DFT results

| Crystal | Case | Theory | Remark | Result |
|---|---|---|---|---|
| bare Ir(111) | Si atom (bonded to 2 F, and to 2 Ir of the surface) of intact adsorbed SiF2, coverage 0.98 per nm² | PBEsol ΔSCF on r2SCAN+rVV10 geometries | its lab check passed, but had no case like this | binding energy E_b of the silicon 2p3/2 level with respect to the Fermi energy after calibration to one experimental line 100.60 eV |
| silicon (100) surface in the 2×1 reconstruction with one chlorine atom bonded to each dimer atom | Si atom (in SiH3; bonded to 3 H, and to Cl of the surface) of reacted Si2H6 (split into ClH3Si (with Cl from the slab, with no bond to the surface) and SiH3 (on Si)), adsorption density 0.85 nm⁻² | HSE06 ΔSCF on r2SCAN+rVV10 geometries | its lab check passed, but had no case like this; other products may be lower | Si 2p3/2 binding energy (referenced to the vacuum level of the adsorbate-free surface, calibrated to one measured line) 106.83 eV; ΔBE(Si 2p3/2) vs. the substrate peak 1.76 eV |
| amorphous InGaZnO4 bearing 6.9 OH groups per square nanometer | Si atom (in C3H9Si; bonded to 3 C, and to O of the surface) of the adsorbed product of the step O-H* + SiMe3(NMe2) → O-SiMe3* + HNMe2, adsorption density 0.86 nm⁻² | PBEsol ΔSCF on r2SCAN+rVV10 geometries | its lab check passed, but had no case like this; one small patch, and a learned potential made the glass; the surface is metastable, as it has a lower form; the product may have lower forms | Si 2p3/2 binding energy (referenced to the vacuum level of the adsorbate-free surface, calibrated to one measured line) 105.09 eV |
| α-cristobalite SiO2(101) with 2.4 OSiMe3 and 2.4 OH per nm² | Si atom (in F3Si; bonded to 3 F, and to C of the surface) of reacted SiF4 (split into CH3F3Si (with CH3 from the slab, with no bond to the surface) and F (on Si)), coverage 0.61 per nm² | r2SCAN ΔSCF on r2SCAN+rVV10 geometries | its lab check passed, but had no case like this; one of several forms of this termination; other products may be lower | Si 2p3/2 binding energy (referenced to the vacuum level of the adsorbate-free surface, calibrated to one measured line) 108.77 eV; ΔBE(Si 2p3/2) vs. the substrate peak 0.92 eV; Si 2p3/2 core-level shift excluding final-state screening, relative to the same line of the substrate 0.25 eV; relaxation contribution to the Si 2p3/2 chemical shift with respect to the substrate peak 0.67 eV |